First-principles data

Q: What does LDA give for BeZnS2(010) surface (Pmc2_1) (film thickness 6.3 Å)?
A: The calculated Eg^dir is 3.016 eV.